Calculated properties

TlTa6S4 [Pmc21]
functional: r²SCAN
bulk modulus B<sub>0</sub>: 61 GPa

Ba<sub>3</sub>Hf<sub>2</sub>TaNbO<sub>12</sub> [R3m, rhombohedral]
functional: HSE
total magnetic moment per atom: 0.00 μ_B/atom

KMnTe<sub>2</sub> [I-4m2, tetragonal]
functional: r²SCAN
formation energy from the elements: -0.74 eV per atom

ScGa<sub>2</sub>RhO<sub>6</sub> [P2<sub>1</sub>/m, monoclinic], carriers: electrons
functional: HSE
remark: or more
effective mass m* of electrons along the axis of largest mass from the HSE06 hybrid functional: 50 m0